Simulation summary

Within HSE06 ΔSCF on r²SCAN+rVV10 geometries, a P atom (in PH2; bonded to 2 H, and to C of the surface) of reacted PH3 (split into PH2 (on C) and H (on Si)) on bare 4H-SiC(11-20) (coverage 0.93 per nm²) (remark: its lab check passed, but had no case like this; other products may be lower) is found to have a binding energy E_b of the phosphorus 2p3/2 level with respect to the vacuum level of the surface without adsorbates (calibrated to one measured line) of 136.65 eV. the reaction Mo(PhEt)2* → Mo(cyclo[C(CHCH3)CHCHCHCHCH])(PhEt)* + H* on Mo(110) precovered with 9.1 CO per nm² (1.75 nm² cell, PhEt: ethylbenzene) was studied in RPBE//rev-vdW-DF2 (remark: includes a transfer of charge that depends on the cell, and is probably overstated), where its E_a from the adsorbed reactant equals 3.44 eV. A scandium-on-zirconium substitution (ScZr) in t-zirconium dioxide was studied in HSE06 (remark: less sure for a partly filled d or f shell; the host's gap may be too narrow; not checked against measurements), where its ε(+/-) − E_v equals 1.52 eV. Within RPBE//rev-vdW-DF2, 1,3-cyclohexadiene on Ru(0001) at a precoverage of 4.9×10¹⁴ C2H5 cm⁻² (1.02 nm² cell, chd: 1,3-cyclohexadiene) (remark: the same calculation in rev-vdW-DF2 missed its lab check on clean surfaces; the layer has a lower arrangement that the search missed; the search may have missed a lower arrangement of the layer) is found to have an energy of adsorption (negative = exothermic) of 1.67 eV and an adsorption energy penalty vs. the clean surface (positive = weaker binding) of 2.39 eV. The scandium vacancy (VSc) in cubic scandia (space group Ia-3, cubic) (Sc sublattice position coordinated by 6 O atoms, mean separation 2.12 Å, total spin magnetization 0 μB (charge state -1), 1 μB (charge state -2), metastable state of the -2 defect) was studied in r2SCAN (remark: one charge is never the lowest (negative U)), where its ΔQ (-1/-2) equals 5.02 amu^½ Å and its largest shift in atomic position between the relaxed -1 and -2 charge states equals 0.78 angstrom. the reaction Co(Me-amd)2(g) → Co(s) + 2 CH3NCNCH3(g) + C2H4(g) + H2(g) (Me-amd: N,N'-dimethylacetamidinate) was studied in rev-vdW-DF2 (remark: this method missed its lab check, putting depositions too far uphill), where its reaction free energy at 200 °C with each gas at 1 bar equals -0.13 eV. Within optB88-vdW on rev-vdW-DF2 geometries, an ordered monolayer of the phosphonic acid C11H23O3P (R-PO(OH)2 → RPO3H* + ½ H2, R = undec-10-enyl) on clean (110) facet of RuAl (molecules packed at 3.19 per nm², 2 to a cell) (remark: not checked against measurements; r2SCAN+rVV10's magnetism here may be an artefact) is found to have a ΔE_rxn per molecule (vs uncoated surface + gas, negative if favourable) of -3.27 eV. Within HSE06 on r²SCAN geometries, a Zn atom (neighbours O at 1.93, 1.97 and 2.04 Å; H at 1.71 Å; nearest metal Zn at 2.93 Å; 1.71 Å from the defect) at an O vacancy holding one H (charge -1; as H on metal; the missing O was bonded to 4 Zn; nearest metals Zn at 1.8 Å, Zn at 1.9 Å, Zn at 2.1 Å, Zn at 2.1 Å and Ga at 3.5 Å) in amorphous InGaZnO_x (In/Ga/Zn molar ratio 5/1/6) (remark: such values missed their lab check; a learned potential made the glass; it may ionize in a larger cell; metals trap two of the electrons, and in HSE06 such forms are almost never as stable as charge +1) is found to have a ⁶⁷Zn quadrupolar coupling constant C_Q of -11.7 MHz and a η (EFG) of 0.76.